1. O$_2$Zr, (100) thin film, thickness ≈ 9 Å, Sn substituted for the outermost Zr: DFT (PBE) ionization potential (IP) 5.75 eV
2. wurtzite ZnSe (P63mc), (10-10) surface, 13.8 Å film: HSE06@PBE ionization potential (IP) 6.32 eV [measured: ZnSe (phase not stated): ionisation energy = 6.82 eV (photothreshold)]
3. NbO$_5$V (0 1 0) surface (Cm), t$_{film}$ = 9.2 Å: r2SCAN meta-GGA ionization potential (IP) 7.01 eV
4. As$_3$NSi$_3$ (0001) surface (P6$_3$/m), t$_{film}$ = 5.7 Å: HSE06@PBE ionization potential (IP) 5.74 eV
5. O$_4$PV (1 0 0) surface (I-4), t$_{film}$ = 10.5 Å: DFT (PBE) ionization potential (IP) 6.61 eV
6. In$_6$SSe$_3$Te$_2$, nanosheet: revTPSS (remark: doubtful) ionization potential (IP) 5.75 eV
7. AlKTe$_2$ (1 0 1) surface (I4/mcm), t$_{film}$ = 5.3 Å: DFT-LDA ionization potential (IP) 4.69 eV
8. NaInSeTe (C2/m), (100) surface, 8.0 Å film: DFT (PBEsol) ionization potential (IP) 5.79 eV
9. ordered In$_{0.25}$Ga$_{0.5}$Al$_{0.25}$Sb (11-20) surface (P3m1), t$_{film}$ = 4.4 Å: DFT (PBEsol) ionization potential (IP) 5.16 eV
10. BN (P-6m2), nanosheet, N = 2 layers: HSE06 hybrid DFT (remark: doubtful) ionization potential (IP) 6.62 eV
11. CrSiTe$_3$ (R-3), nanosheet, layer number N = 1: PBE+D3(BJ) ionization potential (IP) 4.84 eV
12. ScInN2 (P4/mmm), (110) surface, 9.1 Å film: rSCAN ionization potential (IP) 3.96 eV
13. ordered AlTe$_{0.5}$Se$_{0.5}$, nanosheet: HSE06 hybrid DFT (remark: doubtful) ionization potential (IP) 5.80 eV
14. OSn, nanosheet: DFT (PBEsol) ionization potential (IP) 5.45 eV
15. HgTe (1 1 0) surface (F-43m), t$_{film}$ = 11.8 Å: HSE06 hybrid DFT ionization potential (IP) 5.35 eV [measured: HgTe (F-43m): ionisation energy = 5.5 eV (photoelectric threshold)]
16. CdHg$_2$Te$_3$, (010) thin film, ~14 Å thick ({110} of the parent cubic lattice), outermost Te replaced by S: HSE06 hybrid DFT ionization potential (IP) 5.70 eV